Simulation summary

| compound | space group | system | theory | remark | result |
|---|---|---|---|---|---|
| Au₉Cu | P2/m | - | DFT-PBEsol | - | density of states within about 0.4 eV of the Fermi level 0.274 states/eV per atom; highest zone-centre vibration of the computed cell 195.1 cm⁻¹ |
| Hf₆NbC₇ | R3̄m | - | OFR2 | - | density of states within about 0.4 eV of the Fermi level 0.194 states/eV per atom |
| U₂PtC₂ | I4/mmm | uranium-site zirconium, 1 out of 10 | DFT-PBEsol | - | density of states within about 0.4 eV of the Fermi level 1.613 states/eV per atom; spin polarisation near the Fermi level 47.63 %; net spin moment of the cell 9.269 μB; largest spin moment on one atom 0.845 μB |
| V6WO12 | R-3 | - | DFT (LDA) | - | density of states within about 0.4 eV of the Fermi level 0.669 states/eV per atom; spin polarisation near the Fermi level 77.45 %; largest spin moment on one atom 1.765 μB |
| Sn₅SiGe₆ | P1 | tin-site bismuth (next to 3 Ge and 1 Sn), 1 out of 10 | HSE12s | - | density of states within about 0.4 eV of the Fermi level 0.147 states/eV per atom |
| MgSc₂In | Cmcm | - | SG4 | - | density of states within about 0.4 eV of the Fermi level 0.809 states/eV per atom |
| Ba₂ScPd₄Sb₃ | P4̄m2 | - | r2SCAN+SOC | - | density of states within about 0.4 eV of the Fermi level 0.540 states/eV per atom |
| NbW₃CN₃ | Cm | - | r2SCAN-L | - | density of states within about 0.4 eV of the Fermi level 0.376 states/eV per atom |
| TaCo₂Cu | P4/mmm | - | DFT-r2SCAN | doubtful: the average over energy may be far from the value at the Fermi level itself, and can even change the other way | density of states within about 0.4 eV of the Fermi level 0.278 states/eV per atom |
| Ca₃MgAg₂ | P4/mmm | - | DFT-HSE06 | - | density of states within about 0.4 eV of the Fermi level 0.620 states/eV per atom |
| Mn₂Fe₅Co | P3m1 | manganese-site zinc (next to 6 Fe and 6 Mn), Zn doping level: 25% | DFT-PBEsol | - | density of states within about 0.4 eV of the Fermi level 1.253 states/eV per atom; spin polarisation near the Fermi level 1.33 %; net spin moment of the cell 0.809 μB; largest spin moment on one atom 1.098 μB |
| La₂Zn₂CdGa₂ | C2/m | - | BEEF-vdW | - | density of states within about 0.4 eV of the Fermi level 0.612 states/eV per atom |
| Ca₂PdPt₅Al₄ | Cmmm | - | DFT-r2SCAN | doubtful | density of states within about 0.4 eV of the Fermi level 0.251 states/eV per atom |
| Pt2Si | P31m | - | SOGGA | - | density of states within about 0.4 eV of the Fermi level 0.220 states/eV per atom |
| Zr5Pb3Sb | P63/mcm | neutral Zr-on-Pb antisite, 36-atom cell | DFT-HSE06 | - | density of states within about 0.4 eV of the Fermi level 0.453 states/eV per atom |
| Zr2Si | I4/mcm | Li substituting for Si, 1 in 8 | DFT-HSE06 | - | density of states within about 0.4 eV of the Fermi level 0.494 states/eV per atom |